DFT results

Formula & Symmetry & Method & Remark & Mixing enthalpy with respect to Pm Nb2W2S5Se3 and Pm Nb2W2S5Te3 [meV/atom] \\
\hline
Nb2W2S5TeSe2 & #6 & PET-OMat-S (machine-learned potential) & doubtful: it includes the strain energy of another functional's geometry & 0.468 \\